Mg4CuO5 (space group I4/m) | MACE-MPA-0 (machine-learned potential) | second-order elastic constant C$_{44}$ 111.3 GPa | Poisson's ratio ν$_H$ in the Hill approximation 0.281 | speed of sound (longitudinal, polycrystalline) 7.963 km/s | transverse acoustic velocity v$_T$ in polycrystalline form 4.396 km/s | elastic-constant Debye temperature T$_D$ 685.0 K
rhombohedral Co2 Fe2 Sn1 (space group R$\bar{3}$m, No. 166) | PET-OMat-S (machine-learned potential) | second-order elastic constant C$_{44}$ 56.79 GPa | Poisson's ratio ν$_H$ in the Hill approximation 0.328 | speed of sound (longitudinal, polycrystalline) 5.108 km/s | transverse acoustic velocity v$_T$ in polycrystalline form 2.587 km/s | elastic-constant Debye temperature T$_D$ 366.1 K
rhombohedral Co1 Ge1 Sr2 (space group R3m, No. 160) | MACE-MPA-0 (machine-learned potential) | second-order elastic constant C$_{44}$ 6.49 GPa | Poisson's ratio ν$_H$ in the Hill approximation 0.324
rhombohedral Ag2 I6 Te1 (space group R$\bar{3}$, No. 148) | PET-MAD-S 1.6+D3(BJ) (machine-learned potential) | second-order elastic constant C$_{44}$ 9.16 GPa | Poisson's ratio ν$_H$ in the Hill approximation 0.272
RhAl2 (space group Fm-3m) | DFT-PBEsol | second-order elastic constant C$_{44}$ 40.03 GPa | Poisson's ratio ν$_H$ in the Hill approximation 0.369 | speed of sound (longitudinal, polycrystalline) 5.916 km/s | transverse acoustic velocity v$_T$ in polycrystalline form 2.696 km/s | elastic-constant Debye temperature T$_D$ 356.0 K
tetragonal As2 Au1 Cu1 Sr4 (space group P4/mmm, No. 123) | MACE-MPA-0 (machine-learned potential) | second-order elastic constant C$_{44}$ 14.46 GPa | Poisson's ratio ν$_H$ in the Hill approximation 0.267 | speed of sound (longitudinal, polycrystalline) 3.222 km/s | transverse acoustic velocity v$_T$ in polycrystalline form 1.816 km/s | elastic-constant Debye temperature T$_D$ 198.4 K
rhombohedral Bi1 Ca2 O6 Os1 (space group R$\bar{3}$, No. 148) | DFT-PBEsol | second-order elastic constant C$_{44}$ 50.80 GPa | maximum local spin moment 1.908 μB | Poisson's ratio ν$_H$ in the Hill approximation 0.321 | speed of sound (longitudinal, polycrystalline) 5.338 km/s | transverse acoustic velocity v$_T$ in polycrystalline form 2.738 km/s | elastic-constant Debye temperature T$_D$ 381.9 K
rhombohedral C3 Hf2 N1 V2 (space group R$\bar{3}$m, No. 166) | PET-MAD-S 1.6 (machine-learned potential) | second-order elastic constant C$_{44}$ 192.6 GPa | Poisson's ratio ν$_H$ in the Hill approximation 0.196 | speed of sound (longitudinal, polycrystalline) 6.862 km/s | transverse acoustic velocity v$_T$ in polycrystalline form 4.220 km/s | elastic-constant Debye temperature T$_D$ 632.3 K
hexagonal C1 In1 Mn1 Ti1 (space group P6$_3$mc, No. 186) | SevenNet-0 (machine-learned potential) | second-order elastic constant C$_{44}$ 45.68 GPa | Poisson's ratio ν$_H$ in the Hill approximation 0.284 | speed of sound (longitudinal, polycrystalline) 4.524 km/s | transverse acoustic velocity v$_T$ in polycrystalline form 2.486 km/s | elastic-constant Debye temperature T$_D$ 348.8 K
Ca4RhAg3 (space group R-3m) | PET-MAD-S 1.6 (machine-learned potential) | second-order elastic constant C$_{44}$ 20.09 GPa | Poisson's ratio ν$_H$ in the Hill approximation 0.312 | speed of sound (longitudinal, polycrystalline) 3.851 km/s | transverse acoustic velocity v$_T$ in polycrystalline form 2.011 km/s | elastic-constant Debye temperature T$_D$ 234.2 K
CaNiCoC2 (space group I-4m2) | PET-OMat-S (machine-learned potential) | second-order elastic constant C$_{44}$ 24.40 GPa | Poisson's ratio ν$_H$ in the Hill approximation 0.295 | speed of sound (longitudinal, polycrystalline) 6.063 km/s | transverse acoustic velocity v$_T$ in polycrystalline form 3.271 km/s | elastic-constant Debye temperature T$_D$ 479.6 K
YLuSn (space group P4/nmm) | PET-OMAD-S (machine-learned potential) | second-order elastic constant C$_{44}$ 27.58 GPa | Poisson's ratio ν$_H$ in the Hill approximation 0.281 | speed of sound (longitudinal, polycrystalline) 3.575 km/s | transverse acoustic velocity v$_T$ in polycrystalline form 1.972 km/s | elastic-constant Debye temperature T$_D$ 218.3 K